Task: estimate the r²SCAN result for Ti3Nb2Rh2 (I4/mmm).
Answer: average QTAIM charge of Ti 1.23 e, average QTAIM charge of Nb -0.32 e and average QTAIM charge of Rh -1.52 e

Q: What does r²SCAN+SOC give for C10H8ClN3O4 (P21, monoclinic)?
A: The valence-band spin splitting is 0.00 meV and the conduction-band spin splitting is 0.00 meV.

Task: estimate the r²SCAN result for Al3Pd12Nb (P4/mmm, tetragonal).
Answer: absorption cross section per unit volume of a small sphere in water from 400 to 700 nm 12 μm²/μm³ and absorption cross section per unit volume of a small sphere in water from 700 to 1350 nm 3.2 μm²/μm³

Q: What does r²SCAN give for Al5Rh6Si (Immm, orthorhombic)?
A: The interband part of Im ε(ω) at a photon energy of 0.5 eV is 24, the interband part of Im ε(ω) at a photon energy of 0.75 eV is 20, the interband part of Im ε(ω) at a photon energy of 1 eV is 19, the interband part of Im ε(ω) at a photon energy of 1.25 eV is 17, the interband part of Im ε(ω) at a photon energy of 1.5 eV is 15 and the interband part of Im ε(ω) at a photon energy of 2 eV is 12.

Task: estimate the r²SCAN result for Al2YLa2 (P4/mbm, tetragonal).
Answer: La 5d projected DOS at the Fermi level (states/eV per La atom) 1.10, La 4f projected DOS at the Fermi level (states/eV per La atom) 0.089, Y 4d projected DOS at the Fermi level (states/eV per Y atom) 0.84 and Al 3p projected DOS at the Fermi level (states/eV per Al atom) 0.79

Q: What does r²SCAN give for Ni4Co2Zr (I4/mmm, tetragonal)?
A: The absorption cross section per unit volume of a small sphere in water from 400 to 700 nm is 11 μm²/μm³ and the absorption cross section per unit volume of a small sphere in water from 700 to 1350 nm is 3.7 μm²/μm³.

Task: estimate the r²SCAN+rVV10 result for PuPb2NaCl8 (P2/m, monoclinic).
Answer: first-neighbor distance r(Pu–Cl) 2.72 Å, first-neighbor distance r(Na–Cl) 2.77 Å and first-neighbor distance r(Pb–Cl) 2.79 Å

Q: What does r²SCAN+rVV10 give for Bi3Ba6O (Cmc21, orthorhombic)?
A: The average QTAIM charge of Ba is 1.23 e, the average QTAIM charge of Bi is -1.97 e and the average QTAIM charge of O is -1.48 e.